aqueous equilibrium [TaO(OH)3(H2O)2] + HSO3⁻ + H⁺ ⇌ [Ta(SO3)(OH)3(H2O)] + 2 H2O, ligand, in any protonation state: sulfite
functional: r2SCAN-D4/SMD//B3LYP-D4 with 12 explicit outer waters
remark: not checked against measurements, and ωB97M-V/SMD's mean absolute error on binding constants is 1.8 log units
common logarithm of the reaction equilibrium constant at 25 °C: 4.8

hydroxylated α-Al₂O₃(0001) surface with 15.3 bridging OH groups per nm², band of the bend of CH bonded to two C (the 6th highest in wavenumber of 7 such; one mode per cell) at the reacting site after the step O-H* + Hf(MeCp)2Me(OMe) → O-Hf(MeCp)2(OMe)* + CH4, cell area 1.4 nm²
functional: rev-vdW-DF2
remark: such values missed their lab check in r2SCAN+rVV10; the product may have lower forms
ν̃_harm: 782 cm⁻¹

amorphous InGaZnO4 of low density (5.24 g/cm³), O atom (neighbours Ga at 1.86 Å (which has 4 O), In at 2.20 Å (5 O), In at 2.32 Å (5 O), In at 2.43 Å (5 O); 2.75 Å from the defect) at an O vacancy holding one H (charge +1; as H on metal; the missing O was bonded to 1 In, 1 Ga and 1 Zn; nearest metals Zn at 1.8 Å, In at 2.0 Å, Ga at 2.8 Å, Zn at 3.0 Å and Zn at 3.3 Å)
functional: HSE06 ΔSCF on r2SCAN geometries
remark: not checked against measurements; a learned potential made the glass; the structure isn't a minimum in HSE06; without the cell's charged background, about 0.2 eV higher per unit of positive charge
core-electron binding energy shift ΔCEBE of O 1s from the O mean in the defect-free film: 0.19 eV

an O vacancy with added 2 H near the interface of amorphous Al2O3 on β-Ga2O3(-201), 1.1 Å into the β-Ga2O3 from interface 1
functional: DFT-r2SCAN
remark: one site in one model; the passivant doesn't stay bonded at the defect; includes a wider rearrangement of the stack; not checked against measurements
binding energy (positive if bound) relative to 2 free H atoms (Fermi level at the VBM of β-Ga2O3): 9.20 eV
binding energy (positive if bound) relative to 2 free H atoms (Fermi level at mid-gap of β-Ga2O3): 6.03 eV

GaH₃(OH₂) → GaH₂(OH₂) + H (gas phase)
functional: ωB97M-V//ωB97X-D3(BJ)
remark: not checked against measurements
bond dissociation energy at 0 K: 3.49 eV

gaseous Rh(OMe)2⁻, triplet, rearranged, anion of: dimethoxorhodium
functional: ωB97X-D3(BJ)
zero-point energy: 2.184 eV

4H-SiC(0001), with one OH on each top Si atom, ordered monolayer of the silanetriol C18H40O3Si (O-H* + R-Si(OH)3 → O-Si(OH)2R* + H2O, R = octadecyl), surface density 4.07 molecules per nm², 1 in each cell
functional: rev-vdW-DF2
remark: this kind of calculation missed its lab check; on the hexagonally stacked one of this polytype's two terraces; such tilts were far too large; the silanes aren't cross-linked
inclination of the molecular tails to the surface normal: 45 deg

a 6-atom Pt cluster on Pt(111), lowest form found, unreacted with the surface
functional: DFT-PBEsol
remark: the same calculation in r2SCAN+rVV10 missed its lab check; a larger cell may hold a lower, longer shape
binding energy per atom relative to isolated adatoms (positive = bound): 0.68 eV
reaction energy for cluster(N) → cluster(N−1) + isolated adatom, all adsorbed: 1.21 eV
formation energy per atom relative to the bulk metal: 0.74 eV
energy required to break up into separate 4- and 2-atom clusters on the surface: 1.83 eV
energy required to break up into separate 3- and 3-atom clusters on the surface: 1.58 eV

α-cristobalite SiO2(101) with 4.9 single silanols per nm², band of the antisymmetric C-H stretch of CH3 bonded to N (the lower in wavenumber of 2 such; 5 modes per cell) at the reacting site before the step O-Hf(C5H5)(NMe2)2* → O-HfH(C5H5)(NMe2)* + MeN=CH2 (earlier: HfCp(NMe2)3 binds at O-H and loses NMe2 as HNMe2), 1.6 nm² cell
functional: DFT-PBEsol
⟨d⟩ of the stretching bonds: 1.110 Å

Cp adsorbed on Si-terminated CoSi2(111) precovered with 2.0 Co(Cp) per nm², 1.49 nm² cell
functional: RPBE//rev-vdW-DF2
remark: the same calculation in rev-vdW-DF2 missed its lab check on clean surfaces; the clean surface's cell may differ in width
change in adsorbate binding energy from the clean surface (positive = weakened, negative = strengthened): 0.46 eV

atomic H adsorbed on Ru(0001) precovered with 1.3 cymene per nm², 1.59 nm² cell, cymene: p-cymene
functional: rev-vdW-DF2
net atoms-in-molecules (AIM) charge of the adsorbate: -0.28 e
change in surface work function after adsorption: 0.00 eV
upper end of the adsorbate's harmonic vibrational spectrum: 1080 cm⁻¹

gas-phase dissociation Nb(NtBu)(OH)3⁻ → Nb(OH)3⁻ + NtBu
functional: ωB97M-V//ωB97X-D3(BJ)
remark: not checked against measurements
dissociation energy at 0 K: 5.23 eV

a-InGaZnO (In:Ga:Zn = 3:1:2), In atom (bonded to 6 O; 3.81 Å from the defect) at interstitial H (charge -1; as a hydroxyl; nearest metals In at 2.6 Å, In at 2.6 Å, Ga at 2.7 Å, Zn at 2.8 Å and In at 3.1 Å)
functional: LAK on r2SCAN geometries
remark: such values missed their lab check, which had only other elements; a learned potential made the glass; it may ionize in a larger cell; metals trap two of the electrons, and in HSE06 such forms are almost never as stable as charge +1
indium-115 quadrupolar coupling C_Q: 269 MHz

amorphous Si3N4 with 4.3 F and 4.3 NH per nm², surface Si atom (bonded to F and 3 N; 2.2 Å below the surface's top heavy atom)
functional: r2SCAN ΔSCF on r2SCAN+rVV10 geometries
remark: its lab check passed, but had no case like this; one small patch, and a learned potential made the glass; the surface is metastable, as it has a lower form
Si 2p3/2 core-electron binding energy (CEBE) relative to vacuum after calibration to a single measured line: 107.42 eV
Si 2p3/2 CLS relative to the substrate component: 0.41 eV
Si 2p3/2 initial-state shift vs. the substrate line: -0.02 eV
final-state relaxation term in BE(Si 2p3/2) − BE(substrate Si 2p3/2): 0.43 eV

gas-phase dissociative electron attachment e⁻ + V(O)Me → VMe⁻ + O
functional: CCSD(T)//ωB97X-D3(BJ)
remark: not checked against measurements; some of this molecule's thresholds have a large triples correction
thermochemical threshold at 0 K: 5.95 eV

AlH(acac) on RhAl(110) terminated by both Al and Rh, acac: acetylacetonate
functional: rev-vdW-DF2
Al-H bond length of the adsorbed species: 1.94 Å

SiOCN (amorphous, 11 at% H, model formula Si₄₀O₄₀N₁₈C₁₀H₁₄), reaction Si-N + H2 → Si-H + H-N of one molecule with one Si-N bond, one bond of length 1.75 Å, chosen for low product energy, between the attacked Si (bound to 2 O and 2 N) and the departing N (bound to 3 Si, at 125° and 126° to the bond)
functional: PBE0-D3(BJ) on r2SCAN+rVV10 geometries
remark: barely checked against measurements; the glass is a bond-switching model; probably about 0.2 eV too low, to judge by coupled cluster on molecules
transition state energy E_TS (referenced to the free gas and pristine glass): 2.19 eV
E_a (from the molecule's lowest state next to the bond): 2.36 eV

P42/nmc-phase ZrO₂ whose cation sites are 18.8% Sm and whose O sites are 4.69% vacant, the vacancies compensating the dopant, fully relaxed, single Zr₂₆Sm₆O₆₁ SQS
functional: DFT-r2SCAN
remark: the same calculation in r2SCAN+rVV10 missed its lab check; the polar phase is strongly distorted; the tetragonal cell is distorted, and is tetragonal only on average; nearer to cubic than to tetragonal
total energy difference with respect to the polar Pca2_1 polymorph: -49.9 meV per formula unit

In₄AsP₃ [#215], tantalum interstitial defect, alloy with ordered site occupancies
functional: r2SCAN+rVV10
remark: the spin is unsure; a lower state may be missing
unpaired-electron count n_unp at a net charge of +5: 0.0
unpaired-electron count n_unp at a net charge of +4: 1
unpaired-electron count n_unp at a net charge of +3: 2
unpaired-electron count n_unp at a net charge of +2: 1
Ta local moment for q = +4 (PAW sphere): 0.37 Bohr magnetons
Ta local moment for q = +3 (PAW sphere): 0.75 Bohr magnetons

gas-phase reaction Al(Me-amd)(C2H5)2 → AlH(Me-amd)(C2H5) + C2H4, Me-amd: N,N'-dimethylacetamidinate
functional: RPBE//PBE0-D3(BJ)
remark: the same calculation in ωB97M-V missed its lab check on main-group barriers
Eyring activation enthalpy at 298 K (single step): 187.8 kJ mol⁻¹

P42/nmc-phase ZrO₂ whose cation sites are 3.12% Sr and whose O sites are 1.56% vacant, the vacancies compensating the dopant, Zr₃₁SrO₆₃ SQS supercell, one configuration, matched to the polar phase's (001) plane at -1% biaxial strain, own lowest-energy orientation
functional: r2SCAN+rVV10
remark: not checked against measurements
pseudocubic short-axis length: 5.015 Å
intermediate pseudocubic lattice parameter: 5.120 Å
longest edge of the pseudocubic cell: 5.229 Å

WO₂I₂ adsorbate on the silicon-terminated (112) face of tetragonal-phase WSi₂
functional: r2SCAN+rVV10//rev-vdW-DF2
remark: the same calculation in rev-vdW-DF2 missed its lab check on binding energies; the surface itself rearranges; some starts fell apart, so it may be short-lived
adsorption free energy in the harmonic approximation at 200 °C and 10 Pa: -2.01 eV
adsorption free energy in the harmonic approximation at 300 °C and 10 Pa: -1.71 eV
adsorption free energy in the harmonic approximation at 400 °C and 10 Pa: -1.42 eV

loss of one O atom from adsorbed HCOOH to the Ir(111) surface, leaving CHOH* and O*, at a fluorine precoverage of 11.6 atoms per nm², surface cell area 1.03 nm²
functional: optB88-vdW//rev-vdW-DF2
remark: the same calculation in rev-vdW-DF2 missed its lab check on clean surfaces' barriers; any barrier to entering the layer is left out
transition-state energy referenced to the vapour-phase reactant: 0.05 eV

Si (Fd-3m) with Al on 0.781% of the Si sites (3.9×10²⁰ cm⁻³), periodic array of neutral dopants, at the undoped r2SCAN lattice, no spin-orbit coupling
functional: TASK on r2SCAN geometries
remark: the same calculation in HSE06 missed its lab check
optical effective mass m*_opt (undoped host, rigid bands, same hole concentration): 0.313 mₑ
rigid-band unscreened plasma energy of the pristine host at equal hole density: 1.31 eV